{"compound": "Si3Ge5", "space_group": "P-43m", "system": "biaxial ε∥ = -1%, (001) plane", "method": "DFT (LDA)", "calculated band gap [eV]": 0.4}
{"compound": "Ga2ScInO6", "space_group": "R3", "system": "-1% biaxial strain in the (0001) plane", "method": "DFT-HSE06", "calculated band gap [eV]": 4.6}